First-principles data

compound; symmetry; method; result
LiSn2As3; Cmc21; r2SCAN; calculated smallest valence-to-conduction band separation at the same k-point 0.92 eV
Ge2SiH; R-3m; HSE06; calculated electronic band gap 1.5 eV